Simulation summary

Crystal  Symmetry  Case  Theory  Remark  Result
2H-MoS2  P63/mmc  vacancy of Mo, net spin 1 μB at charge -1 and 0 μB at charge -2  DFT-HSE06  the spin is unsure; an unsure charge correction  mass-weighted lattice relaxation ΔQ between the -1 and -2 charge states 1.69 amu^½ Å; largest shift in atomic position between the relaxed -1 and -2 charge states 0.07 Å
wurtzite GaN  No. 186  silver interstitial, net spin 1 μB at charge +2 and 0 μB at charge +1  DFT-HSE06  -  mass-weighted lattice relaxation ΔQ between the +2 and +1 charge states 2.05 amu^½ Å; largest shift in atomic position between the relaxed +2 and +1 charge states 0.13 Å
β-Si3N4  No. 176  carbon interstitial, net spin 1 μB at charge +1 and 2 μB at charge 0, in a metastable form at charge 0  HISS  -  mass-weighted lattice relaxation ΔQ between the +1 and 0 charge states 3.69 amu^½ Å; largest shift in atomic position between the relaxed +1 and 0 charge states 0.62 Å
Si-I  -  cobalt interstitial, net spin 2 μB at charge +1 and 1 μB at charge 0  DFT-HSE06  the spin is unsure  mass-weighted lattice relaxation ΔQ between the +1 and 0 charge states 1.99 amu^½ Å; largest shift in atomic position between the relaxed +1 and 0 charge states 0.22 Å
monoclinic HfO2  No. 14  tantalum interstitial, net spin 0 μB at charge +1 and 1 μB at charge 0  HISS  -  mass-weighted lattice relaxation ΔQ between the +1 and 0 charge states 5.98 amu^½ Å; largest shift in atomic position between the relaxed +1 and 0 charge states 0.47 Å
4H-SiC  P63mc  P on Si's site next to interstitial H, on the hexagonal site of Si, net spin 1 μB at charge +1 and 0 μB at charge 0, in a metastable form at charge 0  DD-r2SCAN  one charge is never the lowest (negative U)  mass-weighted lattice relaxation ΔQ between the +1 and 0 charge states 1.19 amu^½ Å; largest shift in atomic position between the relaxed +1 and 0 charge states 0.19 Å
monoclinic ZrO2  No. 14  lithium atom occupying a zirconium lattice site, net spin 1 μB at charge -2 and 0 μB at charge -3  HISS  one charge is never the lowest (negative U)  mass-weighted lattice relaxation ΔQ between the -2 and -3 charge states 2.50 amu^½ Å; largest shift in atomic position between the relaxed -2 and -3 charge states 0.33 Å
α-quartz SiO2  No. 154  osmium atom occupying a silicon lattice site, net spin 1 μB at charge +1 and 0 μB at charge 0  DFT-r2SCAN  the spin is unsure  mass-weighted lattice relaxation ΔQ between the +1 and 0 charge states 3.23 amu^½ Å; largest shift in atomic position between the relaxed +1 and 0 charge states 0.26 Å
alpha-Al2O3  -  rhodium atom occupying an aluminum lattice site, net spin 2 μB at charge -2 and 1 μB at charge -3  DFT-r2SCAN  one charge is never the lowest (negative U)  mass-weighted lattice relaxation ΔQ between the -2 and -3 charge states 7.85 amu^½ Å; largest shift in atomic position between the relaxed -2 and -3 charge states 0.85 Å
V_O near the a-SiO2/a-InGaZnO4 interface  -  4.2 Å into the amorphous InGaZnO4 from interface 1, at a site bonded to 1 Ga + 2 In  DFT-HSE06  one site in one model; the glass itself may hold the carrier; a nearby site is lower; a lower state of another sort isn't counted; not converged with the cell's size; a lower structure may be missing; this method missed its lab check; includes rebonding  1D configuration coordinate offset ΔQ, charge states +2/0 18.2 amu^½ Å
zinc-blende SiGe  F-43m  vacancy of Si next to interstitial F, an ordered alloy, net spin 1 μB at charge 0 and 2 μB at charge -1  HISS  the same atoms are lower as another defect; the spin is unsure  mass-weighted lattice relaxation ΔQ between the 0 and -1 charge states 4.00 amu^½ Å; largest shift in atomic position between the relaxed 0 and -1 charge states 0.40 Å
wurtzite AlN  P63mc  interstitial H, net spin 0 μB at charge +1 and 1 μB at charge 0, in a metastable form at charge 0  DFT-HSE06  one charge is never the lowest (negative U)  mass-weighted lattice relaxation ΔQ between the +1 and 0 charge states 2.65 amu^½ Å; largest shift in atomic position between the relaxed +1 and 0 charge states 0.37 Å
rutile GeO2  -  titanium atom occupying a germanium lattice site, net spin 0 μB at charge 0 and 1 μB at charge -1  HISS  -  mass-weighted lattice relaxation ΔQ between the 0 and -1 charge states 1.00 amu^½ Å; largest shift in atomic position between the relaxed 0 and -1 charge states 0.08 Å
V_O near the a-Al2O3/a-SiO2 interface  -  1.4 Å into the amorphous SiO2 from interface 2, at a site bonded to 1 Al + 1 Si  DFT-HSE06  one site in one model; not converged with the cell's size; this method missed its lab check; includes rebonding  1D configuration coordinate offset ΔQ, charge states +2/0 28.4 amu^½ Å
interstitial H near the interface of amorphous HfO2 on amorphous SiO2  -  4.0 Å into the amorphous HfO2 from interface 2, bonded to 1 O at charge +1, bonded to 3 Hf at charge -1  DFT-HSE06  one site in one model; its depth differs with its charge; this method missed its lab check; includes rebonding  1D configuration coordinate offset ΔQ, charge states +1/-1 9.6 amu^½ Å